First-principles data

Cd1 H5 Rb3 in #140 (fixed Cs3CdH5 cell) was studied in DFT (r2SCAN), where its min. optical phonon freq. at Γ (imag. as negative) equals 15.51 cm^-1, its one-third of the trace of the high-frequency dielectric tensor equals 2.743, its orientationally averaged refractive index in the long-wavelength limit equals 1.656 and its double refraction (ne − no) equals 0.025.
Within hybrid DFT (HSE06), Cd1 Mg1 S1 Se1 in #25 (-2.25% (001) biaxial strain, out-of-plane dimension fixed) is found to have a min. optical phonon freq. at Γ (imag. as negative) of 39.02 cm^-1.
cubic double perovskite Sr2AlTaO6 was studied in DFT (r2SCAN), where its min. optical phonon freq. at Γ (imag. as negative) equals 47.20 cm^-1, its one-third of the trace of the high-frequency dielectric tensor equals 4.016, its orientationally averaged refractive index in the long-wavelength limit equals 2.004 and its double refraction (ne − no) equals 0.000.
Within DFT-PBEsol, Hf1 Mn4 Zr1 in #216 (+1% uniaxial deformation along [110]) is found to have a min. optical phonon freq. at Γ (imag. as negative) of 130.8 cm^-1.
Within DFT-PBEsol, As1 Ga3 Sb2 in #44 is found to have a min. optical phonon freq. at Γ (imag. as negative) of 53.83 cm^-1, a directionally averaged lattice thermal conductivity κL at 300 K of 18.63 W/m-K and an orientation-averaged phonon thermal conductivity at 300 K for isotopically pure material of 18.91 W/m-K.
Ge1 Si4 Sn3 in #215 was studied in DFT-PBEsol, where its min. optical phonon freq. at Γ (imag. as negative) equals 65.42 cm^-1.
SrPdP in I41md (-0.5% uniaxial strain along [100]) was studied in hybrid DFT (HSE06), where its min. optical phonon freq. at Γ (imag. as negative) equals 93.03 cm^-1.
Within HSE06+D3(BJ), O3 S1 in #14 (+1.5% shear deformation between [001] and [010]) is found to have a min. optical phonon freq. at Γ (imag. as negative) of 41.71 cm^-1.
Al3 Ga1 In2 Sr2 Zn2 in #5 (fixed Sr2Zn2In2Cd3Ga cell) was studied in DFT (r2SCAN), where its min. optical phonon freq. at Γ (imag. as negative) equals 61.33 cm^-1.
Within DFT-PBEsol, O2 Pb1 V1 in #166 (+1% uniaxial deformation along [1-100]) is found to have a min. optical phonon freq. at Γ (imag. as negative) of 31.12 cm^-1.
Within HISS, NbRh in P4/mmm (+1.2% shear strain between [100] and [001]) is found to have a min. optical phonon freq. at Γ (imag. as negative) of 162.4 cm^-1.
Co2 V1 in #71 was studied in PET-OMat-S (machine-learned potential), where its min. optical phonon freq. at Γ (imag. as negative) equals 145.8 cm^-1.
Within HSE06+D3(BJ), Ge1 S4 Si1 in #88 is found to have a min. optical phonon freq. at Γ (imag. as negative) of 46.83 cm^-1.
As1 Ca4 O1 Sb1 in #107 (under biaxial strain of -0.8% in the (100) plane) was studied in DFT (r2SCAN), where its min. optical phonon freq. at Γ (imag. as negative) equals 92.06 cm^-1.
Cu2 O3 Pb1 in #65 was studied in hybrid DFT (HSE06), where its min. optical phonon freq. at Γ (imag. as negative) equals -132.4 cm^-1.
Within DFT (r2SCAN), Ga5 In1 Sb6 in #146 (under biaxial strain of +1% in the (0001) plane) is found to have a min. optical phonon freq. at Γ (imag. as negative) of 39.86 cm^-1.